Task: estimate the ωB97X-D3(BJ) result for gaseous TaCl3(NEtMe) (name: trichloro(ethylmethylamido)tantalum).
Answer: largest Cl–Ta–N bond angle 123 °

Task: estimate the ωB97X-D3(BJ) result for gaseous TaCl4(NC4H8) (name: tetrachloro(pyrrolidino)tantalum).
Answer: largest Cl–Ta–N bond angle 111 °